Simulation summary

DFT-PBEsol run on rhombohedral GeSi7 [R3], neutral silicon-on-germanium antisite (Si_Ge), 32-atom cell finished: mean outward shift of the defect site's first shell of neighbours = -0.045 Å, largest shift of a host atom = 0.057 Å